Calculated properties

An ultrathin sheet of Janus PtSSe (3 ML) was studied in PBE+D3(BJ), where its cleavage energy equals 0.7 J/m2.
The (100) surface of CsAgF3 in I4/mcm (9.5 Å film) was studied in r²SCAN, where its surface energy per unit area equals 0.4 J/m2.
A neutral vacant Mg site in MgO₂Zn in P4̄m2, No. 115 (32-atom supercell) was studied in GGA-PBE, where its net magnetic moment of the simulation cell (spin only) equals 2 Bohr magnetons and its largest single-site spin moment (m_max) equals 0.277 Bohr magnetons.
Within SevenNet-0 (machine-learned potential), CaClF (112̄0) in P6₃/mmc, No. 194 (film thickness 5.9 Å) is found to have a surface energy per unit area of 0.6 J/m2.
Within WC, CNbTa in P2/m, No. 10 is found to have a near-Fermi-level density of states (DOS, window half-width ≈ 0.4 eV) of 0.394 states/eV per atom.
The neutral H interstitial in As₃Ga₂In₃Sb₂ in Cm, No. 8 (30-atom simulation cell, with respect to the elemental phases) was studied in RPBE (remark: doubtful: it includes the strain energy of another functional's geometry), where its formation energy E_f equals 1.0 eV.
Within r²SCAN, CsO₄Se (001) in I4₁/amd, No. 141 (film thickness 3.6 Å) is found to have a calculated electronic band gap of 0.0 eV.
Within MACE-MPA-0 (machine-learned potential), the (001) surface of Ni2Cu3 in Immm (18.6 Å film) is found to have a surface energy per unit area of 1.6 J/m2.
Within GGA-PBE, L10 iron platinum (101) (film thickness 8.7 Å) is found to have a near-Fermi-level density of states (DOS, window half-width ≈ 0.2 eV) of 0.901 states/eV per atom, an electron spin polarization in an energy window around EF of -55.04 % and a largest single-site spin moment (m_max) of 2.950 Bohr magnetons.
Within DFT-LDA, a Sb atom occupying a Si lattice site (site 1 of 5) in C₅GeSi₅Sn in P3m1, No. 156 (substituted fraction x = 1/15) (remark: doubtful: it includes the strain energy of another functional's geometry) is found to have a substitution energy of 3.7 eV.
SiO2 in C2 was studied in GGA-PBEsol, where its calculated widest DOS gap near the Fermi level EF equals 6.295 eV and its calculated HOMO-LUMO energy gap ΔEHL equals 6.295 eV. When SiO2 (amorphous, fused silica) is measured, the band gap is 9.0 eV (298 K).
Within GGA-PBE, the (11-20) surface of CuPt-ordered Ga2AsSb in R3m (8.5 Å film) is found to have an average nearest-neighbor distance ⟨dNN⟩ of 2.535 Å, an extent of the slab's atomic coordinates along the surface normal of 7.264 Å and a minimum distance between any two atoms of 2.476 Å.
AlBN₂ (112̄0) in R3m, No. 160 (film thickness 4.3 Å) was studied in rev-vdW-DF2 (remark: doubtful: it includes the strain energy of another functional's geometry), where its surface energy per unit area equals 1.9 J/m2.
Within DFT-LDA, a (001)-oriented surface of rubidium fluoride (RbF) in Fm3̄m, No. 225 (film thickness 16.4 Å) is found to have an ionization potential (IP) of 6.1 eV.
A Ga atom occupying a Si lattice site in tetragonal tungsten disilicide (biaxial ε∥ = -0.5% on (001), 5.56% Ga) was studied in GGA-PBEsol, where its near-Fermi-level density of states (DOS, window half-width ≈ 0.4 eV) equals 0.168 states/eV per atom.
Within PBE+D3(BJ), a sheet of HfSnS2Se2 in C2/m (2 layers) is found to have a calculated electronic band gap of 0.0 eV.
Within r²SCAN, neutral Si on the Ge site (site 1 of 2) in Ge₅N₈Si in I4̄, No. 82 (28-atom simulation cell, with respect to the elemental phases) (remark: doubtful: it includes the strain energy of another functional's geometry) is found to have a formation energy E_f of -2.4 eV.
A F atom occupying an O lattice site (next to 2 Ge) in GeN₂OSi in Cm, No. 8 (substituted fraction x = 1/6) was studied in WC (remark: doubtful), where its net magnetic moment of the simulation cell (spin only) equals 0.926 Bohr magnetons.
P substituting for O (site 4 of 4) in MgZnW2O8 in P2 (1 in 16) was studied in GGA-PBE, where its d_avg (doped site to nearest atom) equals 1.766 Å and its relative change in volume per atom equals 14.92 %.
Within r2SCAN+rVV10, an ultrathin sheet of FeH₄MnO₄ in P2/m, No. 10 (layer number N = 1) (remark: not the ground state) is found to have an ionization potential (IP) of 1.4 eV.
Ge2BiSbTe2Se3 in Cm was studied in AM05 (remark: doubtful: it includes the strain energy of another functional's geometry), where its formation energy from the elements equals -0.2 eV/atom.
GeP in C2/m was studied in PBE+D3(BJ), where its reciprocal of the direction-averaged inverse hole effective mass equals 0.182 mₑ.
CrMoO₁₂W₂ in Cm, No. 8 was studied in DFT-LDA (remark: doubtful: it includes the strain energy of another functional's geometry), where its enthalpy of mixing ΔH_mix from the Pm end members WMoO₆ and WCrO₆ equals 2.540 meV/atom.
A neutral vacant Ba site in Ba₂NbO₆Sn in P4/mmm, No. 123 (30-atom simulation cell, with respect to the elemental phases) was studied in MACE-MPA-0 (machine-learned potential), where its formation energy E_f equals 3.0 eV.